Calculated properties

Compound, System, Method, Remark, Result
indium adatom on free-standing single-layer phosphorene, -, r2SCAN+rVV10, -, most stable charge with Fermi level in mid gap 1 e
bare GaAs(110) surface, "Si atom (in C3H9Si; bonded to 3 C, and to As of the surface) of the adsorbed product of the step SiMe3(NMe2) → SiMe3* + NMe2*, surface coverage 0.74 nm⁻²", PBEsol ΔSCF on r2SCAN+rVV10 geometries, not checked against measurements; the product may have lower forms, core-level Si 2p3/2 binding-energy shift (relative to Si bonded to N and 3 C in gaseous SiMe3(NMe2)) -0.71 eV
the aqueous cleavage of the Si-Si bond of SiH2(OH)-SiH2OH (a cluster model of silicon) by OH⁻, "3 further explicit waters, etchant at 1 mol/L, associative path", r2SCAN-D4/SMD//B3LYP-D4, this method missed its lab check, "Gibbs energy of the reactant complex relative to the separated reactants (25 °C) -26.9 kJ/mol; Gibbs energy of the first transition state relative to the separated reactants (Si-O forms and H transfer, 25 °C) 12.2 kJ/mol; Gibbs energy of the first intermediate relative to the separated reactants (adduct, 25 °C) 8.9 kJ/mol; Gibbs energy of the second transition state relative to the separated reactants (Si-Si breaks, 25 °C) 32.9 kJ/mol; Gibbs energy of the second intermediate relative to the separated reactants (with the bond broken and a new group on the center, 25 °C) -1.4 kJ/mol; Gibbs energy of the third transition state relative to the separated reactants (H transfer, 25 °C) -5.4 kJ/mol"
the reaction Al(CH3CH(CH2)CH3)2(Cp)* → Al(CH3CH(CH2)CH3)(Cp)* + CH3CH(CH2)CH3* on Al-terminated Al3Ti(110), -, r2SCAN+rVV10//rev-vdW-DF2, this method puts whole depositions too far uphill, reaction energy (each species adsorbed separately) -0.76 eV